Calculated properties

Calculations on gaseous Mg(iPr-amd) (name: (N,N'-diisopropylacetamidinato)magnesium) with ωB97M-V//ωB97X-D3(BJ) yield a Mg 3s share of the extra electron's orbital in the relaxed anion of 71 %, a N 2p share of the extra electron's orbital in the relaxed anion of 6 %, a share of the extra electron's orbital in the relaxed anion that lies outside the free atoms' occupied shells of 18 % and a root-mean-square radius of the extra electron's orbital in the relaxed anion of 2.6 Å.
With ωB97M-V//ωB97X-D3(BJ), we obtain for gaseous MgBr (name: magnesium monobromide) a Mg 3s share of the extra electron's orbital in the relaxed anion of 78 %, a Br 4p share of the extra electron's orbital in the relaxed anion of 12 %, a share of the extra electron's orbital in the relaxed anion that lies outside the free atoms' occupied shells of 8 % and a root-mean-square radius of the extra electron's orbital in the relaxed anion of 2.3 Å.